First-principles data

α-quartz silica (P3₂21, #154), complex formed by an oxygen-site vacancy and an oxygen-site vacancy, net magnetization 1 μB (q = +3), 0 μB (q = +2), metastable geometry for q = +2
functional: r²SCAN
remark: one charge is never the lowest (negative U); an unsure charge correction; such energies were too low in their lab check
vertical photoluminescence energy for electron capture at charge +3: 2.78 eV
E_opt (vertical), hole photoionization to the valence band from charge +3: 3.83 eV

anatase (titanium dioxide), bismuth replacing titanium, net spin moment: 1 μB for charge 0, 0 μB for charge -1
functional: HISS
remark: one charge is never the lowest (negative U); the host also self-traps holes; such values missed their lab check
vertical emission energy for radiative capture of a hole by the defect in charge state -1: 1.89 eV
E_opt (vertical), hole photoionization to the valence band from charge 0: 3.96 eV

diamond cubic Si (Fd-3m), Bi on Si's site next to S on Si's site, net spin 0 μB at charge +1 and 1 μB at charge 0
functional: r²SCAN
remark: it has rearranged away from the named sites; depends on the cell's size; such energies were too low in their lab check
vertical photoluminescence energy for electron capture at charge +1: 0.05 eV
vertical absorption energy for exciting an electron from the defect at charge 0 to the conduction band: 0.11 eV
vertical emission energy for radiative capture of a hole by the defect in charge state 0: 0.66 eV
E_opt (vertical), hole photoionization to the valence band from charge +1: 0.72 eV

β-gallium oxide, osmium replacing gallium, Ga site with 6 O ligands, mean bond length 2.00 Å, net spin moment 3 μB when the charge is +2 and 2 μB when it is +1
functional: HSE
remark: the host also self-traps holes; such energies were too low in their lab check
vertical emission energy for radiative capture of a hole by the defect in charge state +1: 1.02 eV
E_opt (vertical), hole photoionization to the valence band from charge +2: 2.76 eV

C (Fd-3m), Si on C's site next to interstitial H, net spin 1 μB at charge 0 and 0 μB at charge -1, in a metastable form at charge 0
functional: HISS
remark: the pair isn't bound at some charges; such values missed their lab check
vertical photoluminescence energy for electron capture at charge 0: 1.83 eV
vertical absorption energy for exciting an electron from the defect at charge -1 to the conduction band: 2.73 eV
vertical emission energy for radiative capture of a hole by the defect in charge state -1: 3.29 eV
E_opt (vertical), hole photoionization to the valence band from charge 0: 4.19 eV

monoclinic hafnium oxide (P2₁/c, #14), complex formed by carbon replacing oxygen and an oxygen-site vacancy, first O site 4-coordinate by Hf, mean 2.20 Å, second O site 3-coordinate by Hf, mean 2.08 Å, spin-only moments 0 μB (charge +2) and 1 μB (charge +1), charge +1 in a higher-lying local minimum
functional: HISS
remark: it has rearranged away from the named sites; one charge is never the lowest (negative U); the host also self-traps holes; such values missed their lab check
vertical emission energy for radiative capture of a hole by the defect in charge state +1: 3.61 eV
E_opt (vertical), hole photoionization to the valence band from charge +2: 6.37 eV

hafnium silicate (HfSiO₄) (I4₁/amd, #141), germanium replacing hafnium, net spin moment: 0 μB for charge 0, 1 μB for charge -1
functional: DD-r2SCAN
remark: one charge is never the lowest (negative U); such values missed their lab check
vertical photoluminescence energy for electron capture at charge 0: 1.82 eV
vertical absorption energy for exciting an electron from the defect at charge -1 to the conduction band: 5.39 eV
vertical emission energy for radiative capture of a hole by the defect in charge state -1: 3.19 eV
E_opt (vertical), hole photoionization to the valence band from charge 0: 6.76 eV

HfZrO4 (Pc), Ga on Hf's site next to a vacancy of O, on the O site with 2 Hf + 1 Zr neighbours at a mean 2.11 Å, net spin 1 μB at charge 0 and 0 μB at charge -1
functional: HISS
remark: one charge is never the lowest (negative U); the host also self-traps holes; such values missed their lab check
vertical emission energy for radiative capture of a hole by the defect in charge state -1: 2.14 eV
E_opt (vertical), hole photoionization to the valence band from charge 0: 5.69 eV

2H-aluminum nitride, aluminum-on-nitrogen antisite, net spin moment: 3 μB for charge +1, 2 μB for charge 0
functional: HSE
remark: such energies were too low in their lab check
vertical photoluminescence energy for electron capture at charge +1: 1.33 eV
vertical absorption energy for exciting an electron from the defect at charge 0 to the conduction band: 2.87 eV
vertical emission energy for radiative capture of a hole by the defect in charge state 0: 2.72 eV
E_opt (vertical), hole photoionization to the valence band from charge +1: 4.26 eV

4H-silicon carbide, complex formed by sulfur replacing carbon and a carbon-site vacancy, at two h-type C lattice sites, spin moment 1 μB in the +1 charge state and 0 μB in the 0 charge state
functional: HSE
remark: such energies were too low in their lab check
vertical photoluminescence energy for electron capture at charge +1: 0.94 eV
vertical absorption energy for exciting an electron from the defect at charge 0 to the conduction band: 1.99 eV
vertical emission energy for radiative capture of a hole by the defect in charge state 0: 1.15 eV
E_opt (vertical), hole photoionization to the valence band from charge +1: 2.20 eV

theta-Al2O3 (C2/m), N on O's site, on the O site with 3 Al neighbours at a mean 1.83 Å, net spin 1 μB at charge +2 and 0 μB at charge +1, in a metastable form at charge +1
functional: r²SCAN
remark: such energies were too low in their lab check
vertical photoluminescence energy for electron capture at charge +2: 3.06 eV
E_opt (vertical), hole photoionization to the valence band from charge +2: 2.51 eV

hexagonal La2O3 (P-3m1), Ni on La's site, net spin 2 μB at charge -1 and 1 μB at charge -2, in a metastable form at charge -2
functional: HSE
remark: it has rearranged away from the named sites; the host also self-traps holes; such energies were too low in their lab check
vertical emission energy for radiative capture of a hole by the defect in charge state -2: 2.17 eV
E_opt (vertical), hole photoionization to the valence band from charge -1: 5.18 eV